Simulation summary

zircon LuO$_{4}$V / WC / heat of formation -3.12 eV/atom
NaO$_{2}$Y (space group C2/c), neutral Li interstitial defect ($\mathrm{Li_{i}}$), 32-atom host supercell, chemical potentials taken from the elemental phases / DFT (r2SCAN) / E$_{form}$ 2.75 eV
Hf$_{2}$N$_{3}$Sc (space group P$\bar{3}$m1) / mBEEF / calculated band gap 0.00 eV
CGaHf$_{2}$ (11$\bar{2}$0) (space group R$\bar{3}$m), 4.9 Å slab / rev-vdW-DF2 / calculated band gap 0.00 eV
YCuW2O8 (space group P2/c), Ni substituting for Cu, 1 in 4 / DFT-PBEsol / M$_{tot}$ per cell 1 Bohr magnetons / maximum site-projected spin moment 0.920 Bohr magnetons
BrEu$_{2}$P (space group R$\bar{3}$m) / DFT (r2SCAN) / average DOS within approximately ±0.2 eV of the Fermi level 1.911 states/eV per atom / mean Fermi speed 0.505 10⁵ m/s / spin polarisation near the Fermi level 96.77 % / maximum site-projected spin moment 6.520 Bohr magnetons
Ca2PdZn4Si3 (space group P-4m2), In substituting for Zn (site 1 of 3), 1 in 12 / DFT (r2SCAN) / substitution energy E$_{sub}$ 0.71 eV
chalcopyrite As$_{2}$GeMg / hybrid DFT (HSE06) / unit-cell edge length a 5.970 angstrom / length of lattice vector c 11.10 angstrom